With r2SCAN meta-GGA, we obtain for rhombohedral Ru2Nb3N5 (R-3m, rhombohedral) (at 12 GPa) a mean density of states in a window of roughly ±0.2 eV centred on E_F of 0.300 states/eV per atom.
Calculations on cubic TiN (Fm-3m, cubic) (constrained to the HfN lattice) with PBE+SOC yield a mean density of states in a window of roughly ±0.2 eV centred on E_F of 0.567 states/eV per atom and a Fermi velocity averaged over the Fermi surface of 5.578 10⁵ m/s.
With revPBE, we obtain for tetragonal TiPdSi2 (P4/mmm, tetragonal) (constrained to the TiNiSi2 lattice) a mean density of states in a window of roughly ±0.2 eV centred on E_F of 0.458 states/eV per atom and a Fermi velocity averaged over the Fermi surface of 4.467 10⁵ m/s.
Calculations on orthorhombic Mo2CoNi (Pmmm, orthorhombic) (constrained to the Fe2CoNi lattice) with PW91 yield a mean density of states in a window of roughly ±0.2 eV centred on E_F of 0.612 states/eV per atom.
Calculations on Mn3Fe3Ni4 (P4/mmm) (+3.6% uniaxial strain along [110], other dimensions held) with DFT (PBEsol) (remark: doubtful) yield a mean density of states in a window of roughly ±0.2 eV centred on E_F of 1.193 states/eV per atom, a spin polarization near E_F of 30.82 %, a maximum local spin moment of 2.552 μB, an E_strain of 12.41 meV/atom and a uniaxial stress (tension positive) of 9.806 GPa.
With DFT-LDA, we obtain for rhombohedral CrMoC2 (R-3m, rhombohedral) a mean density of states in a window of roughly ±0.2 eV centred on E_F of 0.717 states/eV per atom, a Fermi velocity averaged over the Fermi surface of 3.105 10⁵ m/s, a spin polarization near E_F of 33.01 % and a maximum local spin moment of 1.342 μB.
With DFT (PBEsol), we obtain for Sr2HfMnO6 (P4/mmm) (-2.4% biaxial strain in the (001) plane) (remark: not the ground state; doubtful) a mean density of states in a window of roughly ±0.2 eV centred on E_F of 0.099 states/eV per atom and a spin polarization near E_F of 90.79 %.
Calculations on tetragonal SiSeH2 (P4/mmm, tetragonal) (constrained to the SiTeH2 lattice) with rev-vdW-DF2 yield a mean density of states in a window of roughly ±0.2 eV centred on E_F of 0.432 states/eV per atom.
Calculations on Pb2HfRuO6 (Fm-3m) with DFT (PBEsol) yield a mean density of states in a window of roughly ±0.2 eV centred on E_F of 0.303 states/eV per atom, a spin polarization near E_F of -76.87 % and a maximum local spin moment of 1.357 μB.
With DFT (PBE), we obtain for GeSi2C2 (R3m) a mean density of states in a window of roughly ±0.2 eV centred on E_F of 0.190 states/eV per atom.
Calculations on tetragonal Ba2ZrTaO6 (P4/mmm, tetragonal) with RPBE yield a mean density of states in a window of roughly ±0.2 eV centred on E_F of 0.200 states/eV per atom.
With r2SCAN meta-GGA, we obtain for orthorhombic TiNbAl6 (Cmmm, orthorhombic) (uniaxial [100] strain of -1.5%, laterally clamped) a mean density of states in a window of roughly ±0.2 eV centred on E_F of 0.284 states/eV per atom, an E_strain of 3.625 meV/atom and a uniaxial stress (tension positive) of -5.080 GPa.
With DFT (PBE), we obtain for trigonal HfZrTiN3 (P3m1, trigonal) (uniaxial strain ε = +0.5% along [0001]) a mean density of states in a window of roughly ±0.2 eV centred on E_F of 0.357 states/eV per atom, an E_strain of 0.271 meV/atom and a uniaxial stress (tension positive) of 1.553 GPa.
Calculations on tetragonal ThCu2Sn2 (P4/nmm, tetragonal) (under biaxial strain of -2% in the (001) plane) with r2SCAN+SOC yield a mean density of states in a window of roughly ±0.2 eV centred on E_F of 0.227 states/eV per atom.
Calculations on cubic Mg3Sc (Pm-3m, cubic) with PW91 yield a mean density of states in a window of roughly ±0.2 eV centred on E_F of 0.908 states/eV per atom and a Fermi velocity averaged over the Fermi surface of 4.424 10⁵ m/s.
With PBE+rVV10L, we obtain for HfNb2N3 (P-3m1) a mean density of states in a window of roughly ±0.2 eV centred on E_F of 0.418 states/eV per atom.
With DFT (PBEsol), we obtain for tetragonal CsHg4As3 (P4/mmm, tetragonal) a mean density of states in a window of roughly ±0.2 eV centred on E_F of 0.350 states/eV per atom.
Calculations on monoclinic HfWTi2Si4 (Pm, monoclinic) (uniaxial [100] strain of +1.6%, laterally clamped) with AM05 yield a mean density of states in a window of roughly ±0.2 eV centred on E_F of 0.559 states/eV per atom.
With AM05, we obtain for tetragonal Ga3N2As (I-4m2, tetragonal) (under biaxial strain of -3% in the (100) plane) a mean density of states in a window of roughly ±0.2 eV centred on E_F of 0.086 states/eV per atom, an E_strain of 19.62 meV/atom and a mean in-plane stress (negative in compression) of -7.494 GPa.
Calculations on tetragonal Al2PBr (P4/mmm, tetragonal) with DFT (PBE) yield a mean density of states in a window of roughly ±0.2 eV centred on E_F of 0.359 states/eV per atom and a Fermi velocity averaged over the Fermi surface of 9.133 10⁵ m/s.
With DFT-LDA, we obtain for monoclinic Ti2SiGe (C2/m, monoclinic) ([001]–[010] shear strain: +1.8%) a mean density of states in a window of roughly ±0.2 eV centred on E_F of 0.572 states/eV per atom, a Fermi velocity averaged over the Fermi surface of 3.800 10⁵ m/s, an E_strain of 0.633 meV/atom and a τ_shear of 0.849 GPa.
Calculations on cubic Mn (Im-3m, cubic) with DFT (PBE) (remark: not the ground state) yield a mean density of states in a window of roughly ±0.2 eV centred on E_F of 2.055 states/eV per atom, a Fermi velocity averaged over the Fermi surface of 2.605 10⁵ m/s, a spin polarization near E_F of 53.41 %, a second-order elastic constant C11 of 262.3 GPa, a second-order elastic constant C12 of 239.4 GPa and a second-order elastic constant C44 of 141.7 GPa.
With DFT-LDA, we obtain for CuVSSe (Pmm2) (-1% biaxial strain in the (001) plane) a mean density of states in a window of roughly ±0.2 eV centred on E_F of 0.453 states/eV per atom, a Fermi velocity averaged over the Fermi surface of 2.510 10⁵ m/s, a spin polarization near E_F of 98.59 %, a maximum local spin moment of 2.193 μB, an E_strain of 0.940 meV/atom and a mean in-plane stress (negative in compression) of -0.743 GPa.
With GFN1-xTB (tight binding), we obtain for monoclinic Mo2CoS4 (C2/m, monoclinic) (under biaxial strain of +1.5% in the (001) plane) a mean density of states in a window of roughly ±0.2 eV centred on E_F of 0.827 states/eV per atom, an E_strain of 3.718 meV/atom and a mean in-plane stress (negative in compression) of 1.913 GPa.